compound; system; theory; remark; harmonic wavenumber (intensity-weighted mean) [cm-1]
hydroxylated (101) face of α-cristobalite SiO₂ with 4.9 OH nm⁻² present as single silanols; "band of the Si-O stretch of OH bonded to Si (mixed with the bend of OH bonded to Si; motion of the slab's own bonds; 5 modes per cell) at the reacting site before the step O-H* + Si(nPr)Cl3 → O-Si(nPr)Cl2* + HCl, A_cell = 1.6 nm²"; DFT (PBEsol); such values missed their lab check in r2SCAN+rVV10; 905